According to DFT-HSE06, Sb on Al's site in GaAl3P4 (P-43m) (an ordered alloy) has a Sb–P nearest-neighbour bond length for charge +2 of 2.48 Å, an antimony displacement from the lattice site in the +2 charge state of 0.00 Å, a Sb–P nearest-neighbour bond length for charge 0 of 2.60 Å and an antimony displacement from the lattice site in the 0 charge state of 0.13 Å.